Simulation summary

At the DFT-r2SCAN level, Ge substituting for Ga in V2GaC (space group P63/mmc) (1 in 8) shows a substitution energy of 0.14 eV.